Computed values

formula & system & theory & remark & mean Zr ECoN & average Zr bond length [Å] & average Bader charge of Zr [e] & average change in bond vectors far from the dopants [Å] \\
\hline
freestanding rutile-type TiO2 (P42/mnm) nanosheet with (110) faces and a thickness of 6 cation layers & 2×1 cell, bare, 1 Zr_Ti per 38 Å² cell, dopants in the second cation layer & r²SCAN+rVV10 & not checked against measurements & 5.8 & 2.059 & 2.66 & 0.01 \\